First-principles data

At the GGA-PBE level, CdSb (space group Pbca) shows a cell length a of 6.594 Å, a unit-cell parameter b of 8.415 Å and a c of 8.725 Å. In experiments on it, a = 6.47 Å (300 K, on the paper's own axes). According to r2SCAN+D3, LiSn$_2$As$_2$ (space group R$\bar{3}$m, No. 166) has a volume per atom of 23 A^3/atom. According to r2SCAN+rVV10, fergusonite LaNbO4 (space group C2/c) has an energy of cohesion of 7.20 eV/atom. At the GGA-PBEsol level, C15 LuFe2 (space group Fd-3m) shows a volume per atom of 14 A^3/atom. At the r2SCANh level, Li$_2$WO$_4$-I shows a theoretical bandgap energy of 6.6 eV. In experiments on Li2WO4 (R-3), the optical gap is 4.1 eV (direct-transition Tauc fit, Kubelka-Munk Tauc plot). At the PBE+D3 level, Gd2O3 (space group Ia-3) shows a cell length a of 10.780 Å. In the lab, it shows a = 10.813 Å. According to HSE06 hybrid DFT, chalcopyrite ZnGeP2 (space group I-42d) has a low-frequency dielectric constant of 11. Measurements on it find a static permittivity of 11.48 (chalcopyrite). According to optB86b-vdW, perovskite NaMnF$_3$ has a bulk modulus of 64 GPa.